Ag1 Cu7(110) in P4/mmm, No. 123, t_film = 3.7 Å
functional: DFT (r2SCAN)
work function: 4.64 eV

Ni1 Pt5(101̄0) in P6̄2m, No. 189, t_film = 8.1 Å
functional: HISS
calculated electronic band gap: 0.00 eV

Fe1 La2 O6 Pd1 in R3̄, No. 148
functional: r2SCAN+rVV10
remark: not the ground state
electronic DOS in a window of about ±0.2 eV centered on the Fermi energy: 0.203 states/eV per atom
degree of spin polarisation around EF: -100 %
max. atomic spin moment ms: 3.720 μB

Co6BSnPb in F-43m
functional: DFT (r2SCAN)
bulk modulus K: 132 GPa

PtAgCuAl3 in Pmm2, Fe substituting for Cu, 1 in 4
functional: PBEsol+DMFT
largest persistent d-electron local moment in the paramagnet: 1.692 μB
largest instantaneous d-electron local moment: 2.167 μB

ordered Hf₀.₅Ti₀.₅SSe in Pm, No. 6
functional: DFT (PBEsol)
electronic DOS in a window of about ±0.2 eV centered on the Fermi energy: 0.111 states/eV per atom

CsKZnSn in Ama2, (010) surface, 12.3 Å film
functional: hybrid DFT (HSE06)
remark: doubtful: the gap is so narrow that the bands may be crossed or inverted
calculated Eg^dir: 0.089 eV

Cu2 Hg1 S1 Si1 Te3 in Cm, No. 8, Ga_{Hg}, substitution level 1/4
functional: DFT (LDA)
ΔE_sub: 0.09 eV